First-principles data

| crystal | symmetry | case | method | remark | surface energy σ [J/m2] |
|---|---|---|---|---|---|
| Cs4Co3F10 | Cmce | (111) surface | r2SCAN | - | 0.32 |
| Na2H2P2O7·6H2O(001) | C2/c | - | r2SCAN+rVV10 | - | 0.36 |
| SrHfP2(10-14) | R-3m | - | r2SCAN | - | 0.63 |
| CaW3O9 | P21/m | (20-3) surface | r2SCAN | - | 1.07 |
| Mn2Al3(321) | P4132 | - | r2SCAN | - | 1.56 |
| Dy4CoAl(311) | F-43m | - | r2SCAN | - | 1.25 |
| Ti6CN | P-31c | (11-22) surface | r2SCAN | - | 2.26 |
| MnIn3(001) | P42/mnm | - | r2SCAN | - | 0.73 |
| CrB-type TaB(130) | - | - | PBEsol | - | 3.85 |
| LaBiF6 | Amm2 | (011) surface | r2SCAN+rVV10 | - | 0.77 |
| cubic CdF2(110) | - | - | r2SCAN | - | 0.62 |
| perovskite RbUO3(100) | - | - | r2SCAN | may be polar | 0.89 |